DFT results

bare Ru(0001) versus methylated amorphous SiO2 (SiOCH model) with 2.8 Si-CH3 per nm² and 1.4 OH per nm², initial uptake of (1-ethyl-1,4-cyclohexadiene)(ethylbenzene)ruthenium after the inhibitor (dimethylamino)trimethylsilane (100 Pa; a full layer wherever it stays), precursor pressure of 10 Pa | transition-state theory on rev-vdW-DF2//r²SCAN+rVV10 (no better than guessing on published processes) (remark: this method missed its lab check on sticking probabilities; first steps on ideal surfaces, not a film's selectivity; one patch of a glass that a learned potential made; the slab may have a lower form; this approach missed its lab check on selectivity; uptake on Ru(0001) is rough; uptake on SiOCH may be too low) | log10 of the uptake rate ratio of Ru(0001) to SiOCH at 150 °C -7.4 | log10 of the uptake rate ratio of Ru(0001) to SiOCH at 250 °C -4.6